DFT results

crystal  symmetry  case  theory  result
Ta2Nb2Mn  I4/mmm, no. 139  -  DFT-r2SCAN  near-Fermi-level density of states (DOS, window half-width ≈ 0.4 eV) 0.836 states/eV per atom
TaIrSi  Pnma  Bi substituting for Ir, 1 in 8  optB86b-vdW  near-Fermi-level density of states (DOS, window half-width ≈ 0.4 eV) 0.445 states/eV per atom
V2RhPt  Cmmm, no. 65  -  v2-sregTM  near-Fermi-level density of states (DOS, window half-width ≈ 0.4 eV) 0.887 states/eV per atom
SrLa2Bi9  P4/mmm, no. 123  Ge substituting for Bi (Ge_Bi) (site 2 of 4), substitution level 1/18  DFT-HSE06  near-Fermi-level density of states (DOS, window half-width ≈ 0.4 eV) 0.462 states/eV per atom
V2Pd2C  R-3m  -  MGGAC  near-Fermi-level density of states (DOS, window half-width ≈ 0.4 eV) 0.854 states/eV per atom
Ca2Pd4SnGe3  P-4m2, no. 115  Si substituting for Ge (Si_Ge) (4-fold site), substitution level 1/12  optB88-vdW  near-Fermi-level density of states (DOS, window half-width ≈ 0.4 eV) 0.494 states/eV per atom
CaCuBi  P63mc  Te substituting for Bi, 1 in 8  DFT-HSE06  near-Fermi-level density of states (DOS, window half-width ≈ 0.4 eV) 0.222 states/eV per atom
HfZr2S2Te4  Cm, no. 8  -  DFT (LDA)  near-Fermi-level density of states (DOS, window half-width ≈ 0.4 eV) 0.293 states/eV per atom
BaRuV2O8  P-3m1, no. 164  -  r2SCAN+D3(BJ)-ATM  near-Fermi-level density of states (DOS, window half-width ≈ 0.4 eV) 0.202 states/eV per atom; spin polarization P close to the Fermi level -97.37 %; largest local magnetic moment (spin contribution) 1.215 Bohr magnetons
TaNb2MoS8  Cm, no. 8  -  r2SCAN+rVV10+SOC  near-Fermi-level density of states (DOS, window half-width ≈ 0.4 eV) 0.531 states/eV per atom
TiCuB  Cmcm  -  r2SCAN+D3(BJ)-ATM  near-Fermi-level density of states (DOS, window half-width ≈ 0.4 eV) 0.298 states/eV per atom
PdAu12Ag3  P4/mmm, no. 123  neutral native Pd interstitial (Pd_i), cell size N_atoms = 32  DFT-PBEsol  near-Fermi-level density of states (DOS, window half-width ≈ 0.4 eV) 0.304 states/eV per atom
WGe2  I4/mmm, no. 139  Mg substituting for W (Mg_W), substitution level 1/9  DFT-r2SCAN  near-Fermi-level density of states (DOS, window half-width ≈ 0.4 eV) 0.238 states/eV per atom
WRuNi2  P4/mmm  neutral H interstitial, 32-atom cell  DFT-r2SCAN  near-Fermi-level density of states (DOS, window half-width ≈ 0.4 eV) 0.696 states/eV per atom
PdAu14In  Amm2, no. 38  neutral antisite Pd on the Au sublattice (Pd_Au) (site 3 of 7), cell size N_atoms = 32  optPBE-vdW  near-Fermi-level density of states (DOS, window half-width ≈ 0.4 eV) 0.295 states/eV per atom
L12 Au3Cu  -  Ga substituting for Cu (Ga_Cu), 25% Ga-doped  DFT-HSE06  near-Fermi-level density of states (DOS, window half-width ≈ 0.4 eV) 0.265 states/eV per atom
Sr2Cu2Zn  C2/m, no. 12  Li substituting for Cu (Li_Cu), substitution level 1/14  AM05  near-Fermi-level density of states (DOS, window half-width ≈ 0.4 eV) 0.558 states/eV per atom
Nb4Al3  Cmmm, no. 65  Zn substituting for Al (Zn_Al), substitution level 1/12  DFT-PBEsol  near-Fermi-level density of states (DOS, window half-width ≈ 0.4 eV) 0.789 states/eV per atom
Y4ZnC2Bi  P-6m2, no. 187  Zr substituting for Y (Zr_Y) (site 2 of 2), substitution level 1/16  DFT-r2SCAN  near-Fermi-level density of states (DOS, window half-width ≈ 0.4 eV) 0.580 states/eV per atom
CuNi2Au3Ag3In6  R3  -  GAM  near-Fermi-level density of states (DOS, window half-width ≈ 0.4 eV) 0.407 states/eV per atom
IrNi2AgO6  R3  Se substituting for O (4-fold site), 1 in 24  DFT (LDA)  near-Fermi-level density of states (DOS, window half-width ≈ 0.4 eV) 0.674 states/eV per atom; spin polarization P close to the Fermi level -11.08 %; total magnetization of the cell 4.66 Bohr magnetons; largest local magnetic moment (spin contribution) 1.067 Bohr magnetons
NiAs-type TiSe  P63/mmc, no. 194  I substituting for Se (I_Se), substitution level 1/18  DFT-HSE06  near-Fermi-level density of states (DOS, window half-width ≈ 0.4 eV) 0.452 states/eV per atom
L12 Fe3Ga  Pm-3m, no. 221  Ru substituting for Ga (Ru_Ga), substitution level 1/8  AM05  near-Fermi-level density of states (DOS, window half-width ≈ 0.4 eV) 0.868 states/eV per atom; spin polarization P close to the Fermi level -23.25 %; total magnetization of the cell 54.24 Bohr magnetons; largest local magnetic moment (spin contribution) 2.344 Bohr magnetons
Sc3Ge2  R-3, no. 148  neutral Sc vacancy (V_Sc) (13-fold site), cell size N_atoms = 30  HSE12s  near-Fermi-level density of states (DOS, window half-width ≈ 0.4 eV) 0.389 states/eV per atom